DFT results

HSE06 predicts that cadmium on the aluminum site (Cd(Al)) (site 1 of 3) in Al6Fe [Cmcm] (substitution level 1/24) has a density of states within about 0.4 eV of the Fermi energy of 0.242 states/eV per atom.